Computed values

r2SCAN+rVV10 predicts that selenium replacing iodine (SeI) (3-fold site) in SrIn2I4 (space group C2/m) (sublattice concentration 1/20) has a calculated widest DOS gap near the Fermi level EF of 1.793 eV and a calculated occupied-unoccupied gap of 0.000 eV.

r2SCAN+D3(BJ) gives W3ReSSe7 (space group P1) (remark: doubtful: the cell's symmetry or starting geometry may have kept it from a lower structure) a mean density of states in a window of roughly ±0.4 eV centred on EF of 0.201 states/eV per atom.

AM05 gives a (11-20) film of Ca2Mg2Cu (film thickness ~8 Å, plane indexed on the ordered lattice, Ba replacing the outermost Ca atoms) a work function of 1.42 eV.

DFT (PBEsol) predicts that platinum replacing gold (PtAu) (site 2 of 3) in Pd6Au5Zn (space group Immm) (6.67% Pt doping) has a mean density of states in a window of roughly ±0.4 eV centred on EF of 0.770 states/eV per atom.

DFT (PBEsol) predicts that HfNb2WSi2 (space group Fmm2) has a mean density of states in a window of roughly ±0.4 eV centred on EF of 0.660 states/eV per atom, a G_VRH of 108.0 GPa, a Young's modulus (Voigt–Reuss–Hill average) of 275.8 GPa, a ν_VRH of 0.277, an isotropic aggregate VP of 5.789 km s⁻¹ and a polycrystalline shear wave velocity of 3.214 km s⁻¹.

DFT (r2SCAN) gives NiCu2Sb4 (space group C2/m) (remark: doubtful: the cells may differ in a second way, such as a distortion that only some of them made, so their differences needn't come from the stated change) a mean density of states in a window of roughly ±0.4 eV centred on EF of 0.435 states/eV per atom.

LAK predicts that h-tungsten trioxide (space group P6/mmm) (remark: doubtful: it includes the strain energy of another functional's geometry) has an E_f of -2.36 eV/atom. Experimentally, WO3 (monoclinic, P21/c) has a formation enthalpy of -842.7 kJ/mol (298 K).

PBEsol+DMFT predicts that HfNiP (space group Pnma) has a largest paramagnetic-state d-shell local moment at long times of 0.029 Bohr magnetons, a largest instantaneous d-shell magnetic moment of 0.988 Bohr magnetons and a quasiparticle mass renormalisation of 1.090.

DFT (r2SCAN) gives a (010) film of Ba3IrO6 (film thickness ~12 Å, plane indexed on the ordered lattice, S replacing the outermost O atoms) a magnetic moment per atom of 0.20 μB/atom.

SOGGA predicts that a sheet of CaTlI3 (space group P2_1/m) (layer number N = 1) has a conduction band minimum below the vacuum level of 2.67 eV.

DFT (r2SCAN) gives Ti2NbZn (space group P4/mmm) a mean density of states in a window of roughly ±0.4 eV centred on EF of 0.961 states/eV per atom.

WC predicts that the (001) surface of perovskite sodium iron trifluoride (8.1 Å thick film) (remark: doubtful: it includes the strain energy of another functional's geometry) has a surface energy of 0.56 J m-2.